{"compound": "non-crystalline InGaZnO4", "system": "In atom (bonded to 5 O; to 4 O without the defect; 3.03 Å from the defect) at an O vacancy holding two H (charge +2; as one H on metal and a hydroxyl; the missing O was bonded to 2 In and 1 Ga; nearest metals Ga at 1.8 Å, In at 2.1 Å, In at 3.0 Å, Ga at 3.7 Å and Ga at 3.7 Å)", "method": "r²SCAN", "remark": "such values missed their lab check, which had only other elements; a learned potential made the glass", "nuclear quadrupole interaction constant C_Q(¹¹⁵In) [MHz]": 271, "EFG asymmetry parameter η": 0.40}